Calculated properties

SiO$_{2}$/4H-SiC (polar faces), C atom (bonded to 3 C at 1.52 to 1.53 Å; 0.5 Å from the defect's centre; 3.3 Å into the 4H-SiC from the interface at the C face (000-1) of 4H-SiC) at a Si vacancy (charge +2; 3.8 Å into the 4H-SiC from the interface at the C face (000-1) of 4H-SiC) in a stack; HSE06 (remark: one small model of the interface; atoms move off their sites); ground-state intrinsic atomic orbital (IAO) charge on the carbon atom 0.17 e